{"formula": "amorphous InGaZnO4", "case": "Ga atom (bonded to 4 O; 3.62 Å from the defect) at interstitial H (charge -1; as H on metal; nearest metals In at 1.9 Å, In at 1.9 Å, Ga at 2.8 Å, Ga at 2.8 Å and Zn at 3.2 Å)", "xc": "LAK on r2SCAN geometries", "remark": "such values missed their lab check; a learned potential made the glass; usually not the lowest form at this charge; includes a lasting rearrangement of the glass", "⁷¹Ga quadrupole coupling constant (C_Q) [MHz]": -14.3}